theta-tantalum nitride (#187), vacancy-assisted diffusion of substitutional Ni on Ta sites, path: the lowest for long-range travel within one plane; RPBE (remark: not checked against measurements); migration barrier Em: 2.70 eV
free-standing (101) slab of tetragonal (P42/nmc) ZrO2 with 6 cation layers, indexed on a 3.6 × 3.6 × 5.2 Å cell, bare, doped with 2 Nd for Zr and 1 O vacancy per 45 Å² cell, dopants in the second cation layer; r²SCAN+rVV10 (remark: not checked against measurements); average effective coordination number of Nd: 7.7; average bond length around neodymium: 2.396 Å; ⟨q_Bader⟩ of Nd: 2.17 e; closest Nd···Nd contact distance: 3.60 Å; shortest Nd–V_O distance: 4.03 Å; average change in host bond vectors far from the dopant sites: 0.04 Å
copper (Cu) (#225), (100) cleavage through a layer of substitutional Cd on Cu sites, 3.92 Cd per nm² or 1 per 4 primitive cells of the plane, neutral cell, cut between atomic planes 1.79 Å apart; r²SCAN+rVV10 on r²SCAN geometries (remark: the same calculation in r2SCAN missed its lab check); segregation energy per Cd atom from the bulk to the relaxed fracture surface (negative for an embrittler): -1.09 eV; relative change in relaxed W_sep vs. the pure crystal: -16.8 %
monoclinic ZrO2(-111) hydroxylated to 4.5 bridged OH groups/nm², C atom (in C9H17N2O3Zr; bonded to 3 H and N; one of 3 alike) of the adsorbed product of the step O-Zr(C5H5)(NMe2)2* + O3 → O-Zr(C5H5)(NMe2)(NMeCH2-OOOH)* (earlier: ZrCp(NMe2)3 binds at O-H and loses NMe2 as HNMe2), coverage 0.75 per nm²; HSE06 ΔSCF on r²SCAN+rVV10 geometries (remark: its lab check passed, but had no case like this; the product may have lower forms); C 1s binding energy (referenced to the vacuum level of the adsorbate-free surface, calibrated to one measured line): 289.98 eV
cubic (zinc-blende) ZnS(110) with a 1:1 H2S:top-layer Zn ratio, one third of the H2S split to SH + H, Hf atom (in Cl4Hf; bonded to 4 Cl, and to 2 S of the surface) of reacted HfCl4 (turned into Cl4H2HfS (with H2S from the slab, on S and Zn)), coverage 0.82 per nm²; r²SCAN+rVV10 (remark: the surface is metastable, as it has a lower form; other products may be lower); min. Hf-Cl bond distance: 2.34 Å; largest bond length d(Hf–Cl): 2.54 Å; length of the shortest bond from hafnium to surface sulfur: 2.71 Å; Hf-S bond length to surface (max): 2.73 Å; height h above the top non-H atom of the adsorbate-free slab: 1.8 Å
β-Ga2O3 (C2/m), Fe on Ga's site next to interstitial H, on the Ga site with 6 O neighbours at a mean 2.00 Å, net spin 5 μB at charge +1 and 4 μB at charge 0, in a metastable form at charge +1; DD-r²SCAN (remark: the host also self-traps holes; such values missed their lab check); photon energy of vertical emission on hole capture at charge 0, if radiative: 2.78 eV; vertical photoionization energy for hole emission from charge state +1: 4.90 eV
oxygen vacancy close to the interface between amorphous SiO2 and (-201) β-Ga2O3, 1.0 Å into the β-Ga2O3 from interface 1, at a site bonded to 3 Ga; r²SCAN (remark: one site in one model; shallow levels aren't counted); preferred charge state for Fermi level at VBM (β-Ga2O3): 2 e; most stable charge state q with Fermi level at the conduction-band minimum of β-Ga2O3: 0.00 e
amorphous Ga-Zn oxide (Ga:Zn = 1:1), O atom (neighbours Zn at 1.95 Å (which has 4 O), Ga at 1.97 Å (4 O), Zn at 2.00 Å (4 O), Ga at 2.01 Å (4 O); 2.06 Å from the defect) at an O vacancy (charge +2; the missing O was bonded to 1 Ga and 2 Zn; nearest metals Ga at 1.8 Å, Zn at 2.1 Å, Zn at 2.2 Å, Ga at 3.2 Å and Zn at 3.5 Å), 1 eV broadening, energy scale calibrated to ZnO's measured peak; r²SCAN with half a core hole (remark: not checked against measurements; a learned potential made the glass); O K-edge absorption intensity at the top of peak 1 of 2 (as a cross section): 1.33 Mb; peak absorption cross section at the oxygen K edge (2nd peak out of 2): 1.58 Mb
bulk solid SnF4 (I4/mmm), etch reaction SnF4(s) + 4 C2H6(g) → Sn(C2H5)4(g) + 4 HF(g); HSE06-D3(BJ)//r²SCAN+rVV10 (remark: only r2SCAN+rVV10 has a lab check's verdict); net reaction energy per atom removed: 4.63 eV
one Br atom on freestanding O-doped porous graphene (one C₆ ring removed, O substituting for the 6 rim atoms); RPBE-D3(0) on r²SCAN+rVV10 geometries (remark: barely checked against measurements); ΔE vs a pristine-sheet adatom (deepest site): -0.11 eV
clean (110) facet of rutile-structured TiO2, reaction Ti(OiPr)* + iPrOH(g) → Ti(OiPr)2* + H* (on O) at a top Ti atom (originally bonded to 5 O), 1.15 nm² cell; RPBE//r²SCAN+rVV10 (remark: not checked against measurements; a state may be metastable; sensitive to the slab's thickness); energy of reaction for ligand uptake: 1.09 eV
amorphous GaZnO_x (Ga/Zn = 5/1), Ga atom (bonded to 4 O; 2.61 Å from the defect) at an O vacancy with one H 3.9 Å away (charge +1; as H on metal; the missing O was bonded to 3 Ga; the metals nearest to the vacant site are Ga at 1.8 Å, Ga at 2.1 Å, Ga at 2.4 Å, Ga at 2.9 Å and Ga at 3.2 Å); HSE06 on r²SCAN geometries (remark: such values missed their lab check; a learned potential made the glass); quadrupole interaction constant C_Q of the ⁷¹Ga nucleus: 22.2 MHz
an As vacancy near the interface of pseudomorphic In0.5Ga0.5As on InP(001), 0.8 Å into the In0.5Ga0.5As from interface 1, at a site bonded to 1 Ga + 3 In; r²SCAN (remark: one site in one model; one charge is only metastable; not converged with the cell's size; the same calculation in HSE06 missed its lab check); Fermi level position above the In0.5Ga0.5As VBM where the stable charge state changes between -1 and -2: 0.83 eV; Fermi level position above the In0.5Ga0.5As VBM where the stable charge state changes between -2 and -3: 0.96 eV
bixbyite yttrium oxide, Al_Y, on the Y site with 6 O neighbours at a mean 2.28 Å, net spin 0 μB at charge 0 and 1 μB at charge -1; r²SCAN + one-dimensional multiphonon theory with HSE06 coupling (remark: the carrier changes its orbital on the way; from an extrapolated curve; such values missed their lab check badly, and real capture can be far faster); σn(T = 300 K) for direct multiphonon capture of an electron at a defect of charge 0: 5.5e-17 cm²
Sn solute atom at a CSL interface of Cu(111) and W(110), substituting on the most compressed Cu site, one solute atom per 1.11 nm², matched at 10:8 surface cells, rotated by 5.3°, W strained by -0.3% and -2.3%; r²SCAN (remark: not checked against measurements; an idealized interface, with no sites tried inside the W); segregation energy relative to a substitutional site in bulk Cu (negative = favorable segregation): -0.03 eV
rhombohedral bismuth selenide (#166), P_i; DD-RSH-CAM (remark: a lower state may be missing; a charge may not be stable; a further charge may be stable; this method missed its lab check); highest stable charge state: 5 e; q_min (lowest stable charge state): -1 e
sulfur at the coincidence-lattice interface of molybdenum (110) with the tantalum-terminated (0001) face of WC-type TaN, one solute atom per 1.05 nm², matched at 15:14 surface cells, rotated by 0.4°, TaN strained by 1.4% and -0.7%; r²SCAN (remark: not checked against measurements; an idealized interface, with no sites tried inside the TaN; the host has moments that may be an artifact); ΔE_seg (free surface) for a solute moving from a bulk Mo substitutional site onto the TaN fracture surface, negative if bound: -5.48 eV
Cu(dmap)2* to Cu(CH3N(CH3)CH2CH(CH2)O)(dmap)* + H* step on Al-terminated θ-CuAl2(001) at a CH3CH(CH2)CH3 precoverage of 2.7 per nm², 1.83 nm² cell, dmap: 1-dimethylamino-2-propoxide; harmonic transition-state theory on optB88-vdW//rev-vdW-DF2 (remark: the same calculation in rev-vdW-DF2 missed its lab check on clean surfaces' barriers; the surface itself rearranges; the layer rearranges into a higher form than its reference, and a lower one may exist; the search may have missed a lower arrangement of the layer; any barrier to entering the layer is left out; may be too fast, as any rise to the separated fragments isn't counted); log10 γ (reaction probability per gas-phase collision with the surface, no blocking by the layer, 300 °C): 0.0
hydroxyl-covered monoclinic HfO2(-111) with OH densities of 2.3 nm⁻² (terminal) and 2.3 nm⁻² (bridging), surface Hf atom (bonded to 6 O, and to F of the adsorbate; 1.6 Å below the adsorbate-free surface's top heavy atom) beside intact adsorbed SiMe3F, coverage 0.76 per nm²; r²SCAN on r²SCAN+rVV10 geometries (remark: at best metastable, as a reacted form is lower); Bader atomic charge q(Hf) in the electronic ground state: 2.69 e; final-state partial charge on Hf from Bader analysis, including the charge of the core hole: 2.84 e
alpha-alumina, In_Al, net spin 0 μB at charge 0 and 1 μB at charge -1; r²SCAN (remark: one charge is never the lowest (negative U); this method missed its lab check); (0/-1) CTL above the VBM: 6.64 eV; (0/-1) CTL below the CBM: 0.51 eV
breaking of the V-O bond in a cluster model of V2O5, VO(OH)2-OVO(OH)2, on reaction with HCl in the aqueous phase, 3 further explicit waters, etchant at 1 mol/L, its parts already together, a path on which the metal first binds the new group; LC-ωPBE-D3(BJ)/SMD//B3LYP-D4 (remark: this method missed its lab check; the metal has fewer neighbors than in many solids, so may react far more easily than its film; the metal may hold too few waters; ωB97M-V's barriers on metals are below measured ones; forms with a further bridge, which can be much lower, were left out); decadic logarithm of the Eyring–Polanyi rate per bond in s⁻¹ at 25 °C with the pre-formed etchant complex at 1 mol dm⁻³: 4.0
non-crystalline In–Ga–Zn oxide with [In]:[Ga]:[Zn] = 5:1:6, O atom (bonded to 1 In and 3 Zn; to 1 In and 2 Zn without the defect; 2.89 Å from the defect) at an O vacancy (charge +2; the missing O was bonded to 2 In and 2 Zn; nearest metals Zn at 2.1 Å, In at 2.2 Å, In at 2.3 Å, Zn at 2.4 Å and Zn at 3.2 Å); LAK on r²SCAN geometries (remark: such values missed their lab check; a learned potential made the glass); ¹⁷O quadrupole coupling constant (C_Q): -2.75 MHz
tetragonal (P42/nmc) HfO2 with Y on 9.38% of the cation sites and V on 9.38% of the cation sites, stress-free, one quasi-random Hf26Y3V3O64 cell; r²SCAN (remark: not checked against measurements); theoretical bandgap energy (counting any defect levels): 2.43 eV
oxidation of the Si–H bond in Si(OH)3-H by ClO⁻ in water, 3 further explicit waters, etchant at 1 mol/L, multistep oxidation; PBE0-D3(BJ)/SMD//B3LYP-D4 (remark: this method missed its lab check; the change with temperature is unreliable; only the oxidant's O transfer was searched, and its Cl transfer may be much faster); log10 of the pseudo-first-order Eyring rate constant per bond in s⁻¹ at 80 °C and 1 mol/L etchant: 2.7